Calculated properties

We ran HSE06 on r²SCAN geometries on an In atom (bonded to 5 O and 1 H; to 5 O without the defect; 1.85 Å from the defect) at interstitial H (charge -1; as H on metal; nearest metals Zn at 1.8 Å, In at 1.8 Å, In at 2.7 Å, Zn at 3.3 Å and Zn at 3.3 Å) in amorphous phase of In-Ga-Zn-O with 3:2:1 cation stoichiometry (remark: such values missed their lab check, which had only other elements; a learned potential made the glass; usually not the lowest form at this charge) and found that its nuclear quadrupole interaction constant C_Q(¹¹⁵In) is -307 MHz.

When an In atom (bonded to 6 O; 2.66 Å from the defect) at interstitial H (charge -1; as a hydroxyl; nearest metals Ga at 2.4 Å, In at 2.4 Å, In at 2.5 Å, In at 2.7 Å and In at 3.5 Å) in amorphous In-Ga-O with In:Ga = 3:1 is calculated with r2SCAN meta-GGA (remark: such values missed their lab check, which had only other elements; a learned potential made the glass; metals trap two of the electrons, and in HSE06 such forms are almost never as stable as charge +1; includes a lasting rearrangement of the glass), the nuclear quadrupole interaction constant C_Q(¹¹⁵In) is 204 MHz and the EFG asymmetry parameter η is 0.29.

We ran r²SCAN with semicore states on an In atom (bonded to 6 O at 2.12 to 2.27 Å) in amorphous In-Zn-O with In:Zn = 5:1 (defect-free, melt-quenched sample 3) (remark: such values missed their lab check, which had only other elements; a learned potential made the glass) and found that its nuclear quadrupole interaction constant C_Q(¹¹⁵In) is 210 MHz.

We ran r2SCAN meta-GGA on an In atom (bonded to 5 O; to 4 O without the defect; 3.59 Å from the defect) at an O vacancy holding two H (charge +2; as one H on metal and a hydroxyl; the missing O was bonded to 1 In and 2 Ga; nearest metals Ga at 1.8 Å, Ga at 2.0 Å, In at 2.6 Å, In at 3.3 Å and In at 3.3 Å) in amorphous In-Ga-O with In:Ga = 2:1 (remark: such values missed their lab check, which had only other elements; a learned potential made the glass; includes a lasting rearrangement of the glass; the sign means little, as η is near 1) and found that its nuclear quadrupole interaction constant C_Q(¹¹⁵In) is -248 MHz and its EFG asymmetry parameter η is 0.93.

When an In atom (bonded to 5 O; to 6 O without the defect; 1.96 Å from the defect) at an O vacancy (charge +2; the missing O was bonded to 3 In and 1 Ga; nearest metals In at 2.0 Å, In at 2.1 Å, Ga at 2.3 Å, In at 2.5 Å and Ga at 3.3 Å) in amorphous In-Ga-O with In:Ga = 1:1 is calculated with r2SCAN meta-GGA (remark: such values missed their lab check, which had only other elements; a learned potential made the glass), the nuclear quadrupole interaction constant C_Q(¹¹⁵In) is 305 MHz and the EFG asymmetry parameter η is 0.73.

When an In atom (bonded to 5 O; 3.35 Å from the defect) (the lower in coupling of 2 such) at an O vacancy with one H 4.6 Å away (charge +1; as H on metal; the missing O was bonded to 1 In and 3 Zn; the metals nearest to the vacant site are Zn at 1.9 Å, Zn at 2.3 Å, In at 2.6 Å, Zn at 2.9 Å and Ga at 3.2 Å) in amorphous InGaZnO4 cooled from the melt at 270 K/ps is calculated with LAK on r²SCAN geometries (remark: such values missed their lab check, which had only other elements; a learned potential made the glass; includes a lasting rearrangement of the glass), the nuclear quadrupole interaction constant C_Q(¹¹⁵In) is -154 MHz.

We ran r2SCAN meta-GGA on an In atom (bonded to 6 O; 3.78 Å from the defect) at an O vacancy with one H 2.9 Å away (charge -1; as H on metal; the missing O was bonded to 1 In and 2 Ga; the metals nearest to the vacant site are Ga at 1.4 Å, Ga at 1.6 Å, In at 2.2 Å, Ga at 2.8 Å and Ga at 3.5 Å) in amorphous phase of In-Ga-Zn-O with 2:3:1 cation stoichiometry (remark: such values missed their lab check, which had only other elements; a learned potential made the glass; metals trap two of the electrons, and in HSE06 such forms are almost never as stable as charge +1) and found that its nuclear quadrupole interaction constant C_Q(¹¹⁵In) is -221 MHz and its EFG asymmetry parameter η is 0.78.

When an In atom (bonded to 6 O; 3.81 Å from the defect) at an O vacancy holding two H (charge 0; as two H on metals; the missing O was bonded to 1 In, 2 Ga and 1 Zn; nearest metals Ga at 1.7 Å, Zn at 1.8 Å, In at 2.2 Å, Ga at 3.1 Å and In at 3.7 Å) in amorphous phase of In-Ga-Zn-O with 2:1:1 cation stoichiometry is calculated with LAK on r²SCAN geometries (remark: such values missed their lab check, which had only other elements; a learned potential made the glass), the nuclear quadrupole interaction constant C_Q(¹¹⁵In) is -150 MHz.

When an In atom (bonded to 6 O; 3.95 Å from the defect) at an O vacancy holding one H (charge +1; as H on metal; the missing O was bonded to 3 In and 1 Zn; nearest metals Zn at 2.0 Å, In at 2.1 Å, In at 2.2 Å, In at 2.8 Å and In at 3.5 Å) in amorphous In-Zn oxide (In:Zn = 2:1) is calculated with HSE06 on r²SCAN geometries (remark: such values missed their lab check, which had only other elements; a learned potential made the glass), the nuclear quadrupole interaction constant C_Q(¹¹⁵In) is 195 MHz.

We ran LAK on r²SCAN geometries on an In atom (bonded to 6 O; 3.35 Å from the defect) at an O vacancy holding two H (charge 0; as two H on metals; the missing O was bonded to 3 In; nearest metals In at 2.2 Å, In at 2.3 Å, In at 2.4 Å, In at 3.2 Å and In at 3.2 Å) in In2O3 with an amorphous structure (remark: such values missed their lab check, which had only other elements; a learned potential made the glass) and found that its nuclear quadrupole interaction constant C_Q(¹¹⁵In) is -142 MHz.

We ran r2SCAN meta-GGA on an In atom (bonded to 5 O and 1 H; to 6 O without the defect; 2.09 Å from the defect) at an O vacancy holding two H (charge +2; as one H on metal and a hydroxyl; the missing O was bonded to 4 In; nearest metals In at 2.2 Å, In at 2.2 Å, In at 2.5 Å, Zn at 3.0 Å and In at 3.1 Å) in amorphous phase of In-Ga-Zn-O with 2:1:3 cation stoichiometry (remark: such values missed their lab check, which had only other elements; a learned potential made the glass; includes a lasting rearrangement of the glass) and found that its nuclear quadrupole interaction constant C_Q(¹¹⁵In) is -160 MHz and its EFG asymmetry parameter η is 0.56.

When an In atom (bonded to 6 O; 2.94 Å from the defect) at an O vacancy (charge 0; the missing O was bonded to 2 In and 1 Ga; nearest metals In at 1.4 Å, Ga at 1.8 Å, In at 2.9 Å, In at 3.3 Å and Zn at 3.5 Å) in amorphous phase of In-Ga-Zn-O with 3:1:1 cation stoichiometry is calculated with LAK on r²SCAN geometries (remark: such values missed their lab check, which had only other elements; a learned potential made the glass; includes a lasting rearrangement of the glass), the nuclear quadrupole interaction constant C_Q(¹¹⁵In) is 185 MHz.

When an In atom (bonded to 5 O at 2.05 to 2.23 Å) in amorphous In-Zn-O with In:Zn = 1:2 (defect-free, melt-quenched sample 4) is calculated with LAK on r²SCAN geometries (remark: such values missed their lab check, which had only other elements; a learned potential made the glass; the sign means little, as η is near 1), the nuclear quadrupole interaction constant C_Q(¹¹⁵In) is -233 MHz.

When an In atom (bonded to 6 O; 2.72 Å from the defect) at interstitial H (charge -1; as a hydroxyl; nearest metals In at 2.4 Å, In at 2.7 Å, In at 2.8 Å, Ga at 2.9 Å and In at 3.4 Å) in amorphous phase of In-Ga-Zn-O with 10:1:1 cation stoichiometry is calculated with r2SCAN meta-GGA (remark: such values missed their lab check, which had only other elements; a learned potential made the glass; the structure isn't a minimum in HSE06; it may ionize in a larger cell; metals trap two of the electrons, and in HSE06 such forms are almost never as stable as charge +1; includes a lasting rearrangement of the glass), the nuclear quadrupole interaction constant C_Q(¹¹⁵In) is -229 MHz and the EFG asymmetry parameter η is 0.43.

We ran LAK on r²SCAN geometries on an In atom (bonded to 6 O; 3.70 Å from the defect) at an O vacancy holding one H (charge -1; as H on metal; the missing O was bonded to 3 In and 1 Zn; nearest metals Zn at 1.8 Å, In at 1.9 Å, Zn at 2.0 Å, In at 2.8 Å and In at 3.7 Å) in amorphous In-Zn-O with In:Zn = 1:3 (remark: such values missed their lab check, which had only other elements; a learned potential made the glass; it may ionize in a larger cell; metals trap two of the electrons, and in HSE06 such forms are almost never as stable as charge +1; includes a lasting rearrangement of the glass) and found that its nuclear quadrupole interaction constant C_Q(¹¹⁵In) is 138 MHz.

When an In atom (bonded to 5 O at 2.04 to 2.25 Å) in amorphous In-Ga-Zn oxide (In:Ga:Zn = 5:1:6) (defect-free, quenched sample 5) is calculated with LAK on r²SCAN geometries (remark: such values missed their lab check, which had only other elements; a learned potential made the glass), the nuclear quadrupole interaction constant C_Q(¹¹⁵In) is -127 MHz.